DFT-HSE06 run on In2GaAl2Sb5 (I-4m2), (100) surface, 6.7 Å film finished: calculated smallest direct gap = 0.918 eV
DFT-HSE06 run on (001)-oriented CsKO surface (C2/m), 20.3-Å-thick slab finished: calculated smallest direct gap = 1.441 eV
DFT-HSE06 run on (100)-oriented K2CdGeO4 surface (I-4), 14.7-Å-thick slab finished: calculated smallest direct gap = 3.599 eV
DFT-HSE06 run on SrSn2Se3, slab cut parallel to the (010) plane, ~11 Å thick, indexed on the ordered crystal's axes finished: calculated smallest direct gap = 1.370 eV
GW (G0W0 from PBEsol) run on (110)-oriented B2CS surface (I-42d), 7.3-Å-thick slab finished: calculated smallest direct gap = 2.004 eV
DFT-r2SCAN run on (100)-oriented CdHg3ZnTe5 surface (Imm2), 4.5-Å-thick slab finished: calculated smallest direct gap = 1.688 eV
DFT-HSE06 run on (010)-oriented KLiO surface (Cmce), 9.5-Å-thick slab finished: calculated smallest direct gap = 2.905 eV
DFT-r2SCAN run on SrTiN2, slab cut parallel to the (100) plane, approx. thickness 10 Å, Hf instead of the outermost Ti finished: calculated smallest direct gap = 1.335 eV
HISS run on (010)-oriented Ba3Sc2Bi4 surface (C2/m), 9.9-Å-thick slab finished: calculated smallest direct gap = 0.685 eV
DFT-HSE06 run on (010)-oriented InAl3As3Sb surface (Cm), 4.2-Å-thick slab finished: calculated smallest direct gap = 2.587 eV
DFT-HSE06 run on BaSr2O3 (Immm), (100) surface, 3.7 Å film finished: calculated smallest direct gap = 2.851 eV
r2SCAN+D3(BJ)-ATM run on Ag2GeSSe2 (Cmc21), (100) surface, 6.1 Å film finished: calculated smallest direct gap = 1.595 eV